compound  space group  system  functional  remark  electrical resistivity at 300 K [μΩ·cm]
Au2Pt intermetallic  #71  with the lattice vectors of Rh2Pt  r2SCAN  -  1
Zr2VC3 (zirconium vanadium carbide)  #164  with the lattice vectors of Ta2VC3  PBEsol  -  33
Sc2InN (scandium indium nitride)  #194  with the lattice vectors of Y2InN  r2SCAN  -  61
MoRu7  Fmm2  -  r2SCAN  -  12
TaW2NbP4  P-6m2  -  r2SCAN  -  17
ScZr2N2  Immm  -  PBEsol  -  28
Ti4RuAlN2  P-6m2  -  r2SCAN  doubtful  68
Ti2MoPd intermetallic  #225  -  PBEsol  -  11
RuNiCuAl3 intermetallic  #99  -  r2SCAN  -  13
ordered TaW0.5Mo1.5  #123  -  r2SCAN  -  4
SrZnIn2Sn intermetallic  #107  -  PBEsol  -  32
RhSn2 intermetallic  #225  -  PBEsol  -  13